Calculated properties

When the (13-41) surface of MgAg6Zn6 (space group R-3) is calculated with RPBE (remark: on (13−41), next to Zn), the ΔE‡(O$_{2}$* dissociation, RPBE) is 0.37 eV.

We ran RPBE on the (114) surface of Sr3Ag4Ge4 (space group Immm) (remark: on (114), next to Ge and Sr) and found that its ΔE‡(O$_{2}$* dissociation, RPBE) is 0.14 eV.

When a (1 1 6)-oriented surface of Ca$_{2}$Pt$_{7}$InAs$_{3}$ (space group I-4m2) is calculated with RPBE (remark: on (116), next to Ca and Pt), the ΔE‡(O$_{2}$* dissociation, RPBE) is 0.431 eV and the E$_{ads}$(dissociated O$_{2}$, adjacent fragments, RPBE) is -2.29 eV.

When a (1 1 4)-oriented surface of D023 MnPd$_{3}$ is calculated with RPBE (remark: on (114), next to Mn and Pd), the ΔE‡(O$_{2}$* dissociation, RPBE) is 0.301 eV and the E$_{ads}$(dissociated O$_{2}$, adjacent fragments, RPBE) is -2.30 eV.

When a (1 0 0)-oriented surface of Pd$_{5}$B$_{2}$ (space group C2/c) is calculated with RPBE (remark: on (100), next to B and Pd), the ΔE‡(O$_{2}$* dissociation, RPBE) is 0.258 eV and the E$_{ads}$(dissociated O$_{2}$, adjacent fragments, RPBE) is -2.85 eV.